DFT results

[GGA-PBEsol] NaSn3 [Pm-3m], cell parameters taken from NaPb3: ⟨d_NN⟩ = 3.430 angstrom, average nearest-neighbor distance at the 12-coordinate Sn site = 3.430 angstrom
[r²SCAN] silver orthoarsenate (Ag3AsO4) [P-43n], cell parameters taken from Ag3PO4 (remark: without LO-TO splitting): highest phonon wavenumber at q = 0 (without LO–TO splitting) = 809 cm-1
[r²SCAN] SrPbZr2O6 [P4/mmm]: volumetric mass density = 6.633 g/cm³, ⟨d_NN⟩ = 2.245 angstrom, a-axis length = 4.155 angstrom, lattice parameter c = 8.314 angstrom, average nearest-neighbor distance at the 6-coordinate Zr site = 2.078 angstrom
[GFN1-xTB (tight binding)] ZrPtS2Se2 [P2/m] (remark: doubtful: it relaxed to a cell whose proportions differ from the given one's by over 8%; without LO-TO splitting): highest phonon wavenumber at q = 0 (without LO–TO splitting) = 326 cm-1
[r2SCAN+rVV10] MnP-type iridium monosilicide (remark: doubtful: it includes the strain energy of another functional's geometry): E_f = -0.74 eV atom⁻¹; vs experimental value: formation enthalpy = -134 kJ/mol (298 K)
[DFT-LDA] Sn3S4Se2 [P3m1]: calculated energy band gap = 0.67 eV
[GGA-PBEsol] SrRu2ZrO6 [Fm-3m]: mean atomic volume = 11.6 Å³/atom
[SevenNet-0 (machine-learned potential)] RbYCuN2 [P-4m2] (remark: without LO-TO splitting): highest phonon wavenumber at q = 0 (without LO–TO splitting) = 522 cm-1
[SCAN] orthorhombic copper germanium selenide [Imm2]: density of states within about 0.4 eV of the Fermi energy = 0.169 states/eV per atom
[GGA-PBEsol] tungsten trisulphide (WS3) [P21/c]: mean atomic volume = 24.1 Å³/atom
[DFT-LDA] ordered Ta0.75Nb0.25C [R-3m], -1.5% (0001) biaxial strain: a-axis length = 3.082 angstrom, lattice parameter c = 31.05 angstrom, volumetric mass density = 13.34 g/cm³, ⟨d_NN⟩ = 2.196 angstrom, shortest Ta–X distance (X in the first shell) = 2.190 angstrom, d_max from Ta to its first coordination shell = 2.201 angstrom
[GGA-PBEsol] wolframite-type scandium tantalate [P2/c]: shortest O–X distance (X in the first shell) = 1.897 angstrom, d_max from O to its first coordination shell = 2.161 angstrom
[LAK] Pb3HfZr2O9 [P3m1], biaxially strained by +3% in the (0001) plane, cell otherwise fixed: calculated energy band gap = 3.53 eV
[GGA-PBE] PtRu3Ge2Si2 [Amm2]: mean atomic volume = 14.4 Å³/atom
[CHGNet 0.3.0 (machine-learned potential)] HfZrTi2O8 [C222], +1% (100) biaxial strain: mean atomic volume = 13.2 Å³/atom
[GGA-PBEsol] cubic tantalum monocarbide: a-axis length = 4.444 angstrom, volumetric mass density = 14.61 g/cm³, ⟨d_NN⟩ = 2.222 angstrom; vs experimental value: a = 4.45 Å, density = 14.5 g/cm³ (fcc)
[MACE-MPA-0 (machine-learned potential)] PbBiFeTiO6 [Imm2], -1.5% (100) biaxial strain: mean atomic volume = 14.0 Å³/atom
[r²SCAN] TiSnTaS6, 2D sheet, under an in-plane biaxial strain of +2.4% (remark: doubtful): vacuum work function = 5.92 eV
[SCAN] SbAlNAs [P3m1] (remark: doubtful): density of states within about 0.2 eV of the Fermi energy = 0.118 states/eV per atom
[vdW-DF-cx] Re2FeCu [Pmm2], uniaxial strain ∥ [001]: -1.2%: density of states within about 0.2 eV of the Fermi energy = 0.779 states/eV per atom, mean magnitude of the group velocity on the Fermi surface = 3.688 10⁵ m/s, spin polarization P close to the Fermi level = -7.22 %, maximum local spin moment = 1.607 μ_B
[GGA-PBEsol] Co2InNi [Cmmm], on the lattice of Co2PdNi: density of states within about 0.2 eV of the Fermi energy = 1.327 states/eV per atom, mean magnitude of the group velocity on the Fermi surface = 2.155 10⁵ m/s, spin polarization P close to the Fermi level = -66.26 %, maximum local spin moment = 1.158 μ_B
[LAK] ordered CdS0.5Te0.5 [P4/mmm]: density of states within about 0.2 eV of the Fermi energy = 0.102 states/eV per atom
[GGA-PBEsol] w-boron nitride [P63mc], -1.5% (0001) biaxial strain: strain energy E_s = 9.786 meV atom⁻¹, average in-plane stress (tensile positive) = -17.44 GPa
[PET-OMAD-S (machine-learned potential)] ordered Cd0.5Zn0.5 [P-6m2] (remark: doubtful: it relaxed to a cell whose proportions differ from the given one's by over 8%; without LO-TO splitting): highest phonon wavenumber at q = 0 (without LO–TO splitting) = 187 cm-1